Q: What does r2SCAN+rVV10 give for the added Hf atom (originally bonded to 6 F) carrying 2 C2H5 (the surface has 2 F fewer) on HfF4(100) slab with one more HfF4 unit (1.52 nm² cell)?
A: The Bader partial charge on the hafnium atom is 2.52 e, the sum of the Bader charges of the ligands is -0.90 e, the outward atomic displacement of Hf is -0.09 Å, the shortest Hf-surface bond distance, d_min is 2.06 Å and the CN of Hf to the surface (remaining bonds, excluding ligands) is 4.

Task: estimate the r2SCAN+rVV10 result for a top Hf atom (originally bonded to 5 O) carrying 4 acac (the surface has 4 H on its O atoms) on bare amorphous HfO2 (1.19 nm² cell) (remark: a state may be metastable; crowded by its periodic images; one patch of a glass that a learned potential made).
Answer: Bader partial charge on the hafnium atom 2.80 e, sum of the Bader charges of the ligands -2.87 e, outward atomic displacement of Hf 3.87 Å, shortest Hf-surface bond distance, d_min 2.04 Å and CN of Hf to the surface (remaining bonds, excluding ligands) 1